DFT results

compound & theory & length of the newly formed Pt–F bond in the first product [Å] & MBO(Pt–F) for the new bond in the first product & q_Pt (Hirshfeld, product 1) [e] & d(H–Cl) of the new bond in the second product [Å] & Mayer bond order of the second product's new hydrogen–chlorine bond \\
\hline
PtClF(CO)2 + HF → PtF2(CO)2 + HCl (gas-phase protonolysis) & ωB97X-D3(BJ) & 1.92 & 0.69 & 0.44 & 1.28 & 0.99 \\